First-principles data

| compound | case | theory | remark | result |
|---|---|---|---|---|
| hydroxylated (101) surface of α-cristobalite SiO2, 4.9 OH nm⁻², all single silanols | reaction O-Co(C5H5)* + H2 → O-CoH* + CpH (co-reactant's ligand exchange; following O-H* + CoCp2 → O-Co(C5H5)* + CpH; the grafted Co is bonded to one O and one OH of the surface), 1.63 nm² cell | transition-state theory on ωB97M-V//r²SCAN+rVV10 | r2SCAN+rVV10 missed its lab check on barriers; a spin crossing wasn't calculated; its electronic state is in doubt; the products lie above the transition state; the reference surface isn't in its lowest form | log10 of the reaction rate per free site in s⁻¹ from the gas at 1 Torr and 100 °C -9.1; log10 of the reaction rate per free site in s⁻¹ from the gas at 1 Torr and 200 °C -6.5; log10 of the reaction rate per free site in s⁻¹ from the gas at 1 Torr and 300 °C -4.8; log10 of the reaction rate per free site in s⁻¹ from the gas at 1 Torr and 400 °C -3.6 |
| mixed OH- and H-terminated Ge(100)-(2×1), one of each on every dimer, OH all on one side of the dimer row | reaction O-H* + AlMe3 → O-AlMe2* + CH4 (first ligand exchange), 1.28 nm² cell | transition-state theory on ωB97M-V//r²SCAN+rVV10 with a CCSD(T) cluster correction | r2SCAN+rVV10 missed its lab check on barriers | log10 of the reaction rate per free site in s⁻¹ from the gas at 1 Torr and 300 °C 4.1; log10 of the reaction rate per free site in s⁻¹ from the gas at 1 Torr and 400 °C 3.5; log10(k/s⁻¹) from the adsorbed state at 100 °C 0.7; log10(k/s⁻¹) from the adsorbed state at 200 °C 3.3; log10(k/s⁻¹) from the adsorbed state at 300 °C 5.0; log10(k/s⁻¹) from the adsorbed state at 400 °C 6.2 |